Formula & Method & Remark & Log10 of the desorption rate constant in s⁻¹ (200 °C) & Log10 of the desorption rate constant in s⁻¹ (300 °C) & Log10 of the desorption rate constant in s⁻¹ (400 °C) \\
\hline
Si(CH3)3(OH) on the (110) surface of molybdenum & detailed balance with unit sticking on rev-vdW-DF2 & this method missed its lab check on binding energies & 6.5 & 8.2 & 9.4 \\